First-principles data

According to DFT-r2SCAN, cubic CoAgF4 (P2_13) has a net spin moment of 0.67 Bohr magnetons per atom.
According to DFT-PBE, Mn2PI (Cm) (-1% uniaxial strain along [100]) has a net spin moment of 0.00 Bohr magnetons per atom.